According to HSE06+D3, BaOBr (C2/m, monoclinic) has an average distance from the Ba site to its 4 nearest neighbors of 2.815 Å.